## Mg4PtPdGe2 (P-6m2)
r²SCAN+SOC results
enthalpy of formation: -0.52 eV per atom

## MgHgBeS3 (Imm2)
DFT (r2SCAN) results
enthalpy of formation: -0.96 eV per atom

## Ni2Au (I4/mmm)
DFT (r2SCAN) results
enthalpy of formation: 0.12 eV per atom

## HPbSeCl (C2/m)
rVV10 results
enthalpy of formation: -0.61 eV per atom

## La3Ge (I4/mmm)
BEEF-vdW results
enthalpy of formation: -0.34 eV per atom

## Ge3S5Se (Cm)
DFT (r2SCAN) results
remark: doubtful: it includes the strain energy of another functional's geometry
enthalpy of formation: -0.25 eV per atom

## LaAuAgGe2 (I-4m2)
DFT (PBEsol) results
enthalpy of formation: -0.60 eV per atom

## ordered AlAs0.4Sb0.6 (I-4m2)
DFT (r2SCAN) results
enthalpy of formation: -0.37 eV per atom

## Pd2AlSn3 (Pn-3m)
hybrid DFT (HSE06) results
enthalpy of formation: -0.50 eV per atom

## CoNi3 (I4/mmm)
hybrid DFT (HSE06) results
remark: doubtful: the cell isn't fully relaxed
enthalpy of formation: -0.10 eV per atom

## SrLaIr4 (F-43m)
hybrid DFT (HSE06) results
enthalpy of formation: -0.52 eV per atom

## Ba2Ag5BiSe5S (Cm)
BEEF-vdW results
enthalpy of formation: -0.76 eV per atom

## MgZrFe4 (F-43m)
optB88-vdW results
enthalpy of formation: -0.19 eV per atom

## YZn5 (P6/mmm)
r²SCAN+SOC results
enthalpy of formation: -0.35 eV per atom

## HfZrCO (R3m)
GAM results
enthalpy of formation: -1.19 eV per atom

## KNa2AuS2 (Pnnm)
SevenNet-l3i5 (machine-learned potential) results
remark: doubtful: it relaxed to a cell whose proportions differ from the given one's by over 8%
enthalpy of formation: -0.91 eV per atom

## CaMg4Ge3 (P4/mmm)
DFT (LDA) results
enthalpy of formation: -0.39 eV per atom

## Pb4Cu2SeTe5 (P3m1)
PET-OMat-S (machine-learned potential) results
enthalpy of formation: -0.20 eV per atom

## CrPb2 (P6222)
SevenNet-l3i5 (machine-learned potential) results
remark: not the ground state
enthalpy of formation: 0.47 eV per atom

## AgIrCuAl3 (P2/m)
SevenNet-0 (machine-learned potential) results
enthalpy of formation: -0.33 eV per atom

## Ta4C2Se2TeS (Cm)
r²SCAN+rVV10 results
enthalpy of formation: -0.90 eV per atom

## KCdIrH6 (F-43m)
PET-MAD-S 1.6 (machine-learned potential) results
enthalpy of formation: -0.17 eV per atom

## CaAgSeCl (R-3m)
MACE-MPA-0+D3(BJ) (machine-learned potential) results
enthalpy of formation: -1.52 eV per atom

## CaTiPt2Ga (I-4m2)
DFT (LDA) results
enthalpy of formation: -0.87 eV per atom